amorphous HfO2 with 6.7 OH per 100 Å² of surface, reaction HfCl4 → HfCl3* + Cl* at a full inhibitor layer of trimethoxy(phenyl)silane (bound by SiPh(OMe)3 + H* → SiC8H11O2* + CH4O; 2.5 per nm²), 1.19 nm² cell
functional: HSE06-D3(BJ)//r2SCAN+rVV10
remark: not checked against measurements; one patch of a glass that a learned potential made
reaction energy (from the separated reactants to the adsorbed products): 0.47 eV

polar dissociation of an isolated Re(OH)4 molecule to Re(OH)3⁺ and OH⁻ by electron impact
functional: ωB97M-V//ωB97X-D3(BJ)
remark: not checked against measurements; a ground state's spin is unsure
thermochemical threshold energy at 0 K: 9.24 eV

the gas-phase dissociation WFCl3⁺ → WCl3 + F⁺
functional: ωB97M-V//ωB97X-D3(BJ)
remark: not checked against measurements
dissociation energy at 0 K: 14.19 eV

aqueous [Ce(C2O4)2(H2O)4]⁻, dodecahedral, doublet, ligand bound by 4 carboxyl O; ligand, in any protonation state: oxalate
functional: B3LYP-D4/C-PCM with 12 explicit outer waters
mean bond length from Ce to the ligand's carboxyl O: 2.490 Å
mean bond length from Ce to water: 2.620 Å
number of hydrogen bonds donated to the outer waters: 6
number of hydrogen bonds accepted from the outer waters: 9

amorphous multicomponent oxide with In, Ga and Zn cations in a mole ratio of 10:1:1, In atom (bonded to 6 O and 1 H; to 6 O without the defect; 2.11 Å from the defect) at interstitial H (charge -1; as H on metal; nearest metals Zn at 1.8 Å, In at 2.0 Å, In at 2.1 Å, Zn at 3.2 Å and In at 3.3 Å)
functional: r2SCAN
remark: not checked against measurements; a learned potential made the glass; usually not the lowest form at this charge; without the cell's charged background, about 0.2 eV higher per unit of positive charge; with the core hole its sign may differ
initial-state In 1s binding-energy shift (relative to its element's mean in the defect-free film): 0.09 eV
initial-state In 1s binding-energy shift (relative to the same atom without the defect): -0.01 eV

interstitial H in amorphous InGaZnO4 (cooled at 3 K/ps), 168-atom sample no. 7, Fermi level at the conduction band minimum, against ½H2
functional: HSE06
remark: a learned potential made the glass; not checked against measurements
formation energy at the most stable site (charge +1): -0.76 eV
formation energy at the most stable site (charge -1, counting only the hydride at -1): 0.70 eV
formation energy at the most stable site (charge -1, as a hydroxyl beside two trapped electrons): 0.14 eV

pristine NiAl (110) facet, N atom (in N2; bonded to N) of reacted N2O (split into N2 (on Ni) and O (on Al and Ni)), coverage 1.08 per nm²
functional: r2SCAN on r2SCAN+rVV10 geometries
remark: other products may be lower
Bader charge of N (ground state): 0.33 e
Bader charge of N (with the core hole, counting its charge): -0.65 e
adsorbate's gain of Bader electrons with the core hole (which overstates the charge transfer): 1.01

pristine RuAl (110) facet, surface Ru atom (bonded to 6 Al and 4 Ru, and to Cl of the adsorbate; 0.1 Å above the adsorbate-free surface's top heavy atom; one of 3 alike) beside reacted GaCl3 (split into ClGa (on Ru) and 2 × Cl (on Al and Ru)), coverage 1.00 per nm²
functional: RPBE ΔSCF on r2SCAN+rVV10 geometries
remark: its lab check passed, but had no case like this; other products may be lower
core-level Ru 3d5/2 binding-energy shift (relative to the substrate's own line): -0.03 eV

cubic InAs (space group F-43m), H dopant on an As site (H(As)), with the pure elements as reservoirs
functional: rev-vdW-DF2 with HSE06 band edges
remark: a lower state may be missing; not checked against measurements
formation energy with Fermi level in mid gap: 2.10 eV
most stable charge with Fermi level in mid gap: 2 e

additional Co atom in F-doped silica glass (SiOF) with 7% F, charge +1, Fermi level at mid-gap, mean over cells' lowest sites
functional: DD-PBE0 on r2SCAN geometries
remark: not checked against measurements; the glass is a bond-switching model
solution energy (against a free Co atom): -1.82 eV

bare Cu(111), surface Cu atom (bonded to 9 Cu, and to N of the adsorbate; 0.1 Å above the adsorbate-free surface's top heavy atom) beside intact adsorbed NH3, coverage 1.14 per nm²
functional: PBEsol ΔSCF on r2SCAN+rVV10 geometries
core-level Cu 2p3/2 binding energy (from the Fermi level, calibrated to one measured line): 932.55 eV
core-level Cu 2p3/2 binding-energy shift (relative to the substrate's own line): -0.27 eV

LuNiPb (space group P-62m), r2SCAN structure
functional: PBEsol + Boltzmann transport with a constant relaxation time
remark: the same calculation in r2SCAN missed its lab check on Hall coefficients for a constant mean free path; so anisotropic that a polycrystal's value can lie far from the mean
ordinary weak-field Hall coefficient at 295 K (negative if electron-like) (field along a): 1.70 ×10⁻¹⁰ m³/C
ordinary weak-field Hall coefficient at 295 K (negative if electron-like) (field along c): 36.8 ×10⁻¹⁰ m³/C
ordinary weak-field Hall coefficient at 295 K (negative if electron-like) (averaged over directions): 13.4 ×10⁻¹⁰ m³/C

the gas-phase ion-pair formation e⁻ + CoH(CO)3 → Co(CO)3⁺ + H⁻ + e⁻
functional: B2GP-PLYP-D3(BJ)//ωB97X-D3(BJ)
remark: not checked against measurements
thermochemical threshold energy at 0 K: 9.96 eV

amorphous TiO2 with 4.1 OH per nm², reaction O-[C5H13O2Si]* + Hf(NMe2)4 → O-Hf(NMe2)3* + [C5H13O2Si]NMe2* (Hf(NMe2)4 = tetrakis(dimethylamido)hafnium) at a full inhibitor layer of trimethoxy(propyl)silane (bound by Si(nPr)(OMe)3 + H* → SiC5H13O2* + CH4O; 2.0 per nm²), less one molecule per cell,, 1.46 nm² cell
functional: rev-vdW-DF2//r2SCAN+rVV10
remark: not checked against measurements; an unconfirmed saddle; one patch of a glass that a learned potential made
transition-state energy (relative to the separated reactants): 0.62 eV
activation barrier (from the adsorbed state): 1.49 eV

amorphous multicomponent oxide with In, Ga and Zn cations in a mole ratio of 5:1:3, O atom (bonded to 3 In; 3.81 Å from the defect) at interstitial H (charge -1; as H on metal; nearest metals In at 1.8 Å, Zn at 1.9 Å, In at 2.7 Å, Zn at 2.8 Å and Zn at 3.6 Å)
functional: HSE06 on r2SCAN geometries
remark: such values missed their lab check; a learned potential made the glass; usually not the lowest form at this charge
quadrupole coupling C_Q of ¹⁷O: 5.22 MHz

gas-phase silylation Si(CH3)3(N(CH3)2) + Si2H6 → CH3N(CH3)Si(CH3)2SiH3 + SiH3CH3
functional: PBE0-D3(BJ)//ωB97X-D3(BJ)
remark: not checked against measurements
reaction enthalpy at 298 K: 8.6 kJ/mol